When EuGaSn (P6_3/mmc) is calculated with r²SCAN, the B_0 is 46 GPa.
We ran r²SCAN on Ag(OH)F (Cc) and found that its formation energy from the elements is -0.9 eV atom⁻¹.
When Li3TbHg4 (Im-3m) is calculated with r²SCAN, the formation energy from the elements is -0.3 eV atom⁻¹.
When cubic NaMn7O12 is calculated with r²SCAN, the volume per atom is 10 A^3/atom.
When K2AgCuO4 (Amm2) is calculated with r2SCAN+rVV10, the decomposition energy ΔE_d (compound minus competing phases) is 27 meV/atom.
We ran r2SCAN+rVV10 on NaTlF4 (I4_1/amd) and found that its B_0 is 83 GPa.
When Ca2AlSbO6 (Fm-3m) is calculated with PBE, the modulus of elasticity in shear is 99 GPa and the tensile modulus is 247 GPa.
When Cs3Al2TaO7 (P6_3/mmc) is calculated with r²SCAN, the calculated band gap is 4.2 eV.
We ran r²SCAN on Ca2TiTcO6 (P21/c) and found that its net magnetization is 0.0 Bohr magnetons per atom.
When VWCl6 (R-3) is calculated with r2SCAN+U, the volume per atom is 23 A^3/atom.
We ran r2SCAN+U+rVV10 on K2CrCl4 (Cmce) (remark: the magnetic order is undecided) and found that its largest local moment is 3.45 μ_B, its net magnetization is 0.25 T and its energy of the lowest non-ferromagnetic order relative to the ferromagnetic state is 0.0 meV per magnetic atom.
When CuCr3O6 (R3) (element: Cu) is calculated with PBEsol+U+V, the mean linear-response U is 9.07 eV, the average metal–ligand intersite Hubbard V from linear response is 1.10 eV and the d-state share of the valence band edge calculated with PBEsol+U+V is 22 %.
We ran DD-r2SCANH with spin-orbit coupling on chalcopyrite-type CuPN2 and found that its calculated band gap is 3.6 eV.
When YPaO4 (C2/m) is calculated with HSE06, the calculated band gap is 4.7 eV.
When MgAg3Ga2 (Immm) (spin polarization neglected) is calculated with r²SCAN, the volume per atom is 17 A^3/atom.
We ran r²SCAN on GdPd2Au (P4/mmm) and found that its net magnetization is 0.0 Bohr magnetons per atom.